Zr2ScRhCu2Al3 in Amm2, orthorhombic
functional: DFT-r2SCAN
energy of mixing ΔE_mix (reference states: Zr3RhCu2Al3 and Sc3RhCu2Al3, both in space group P-62m): 2.878 meV atom⁻¹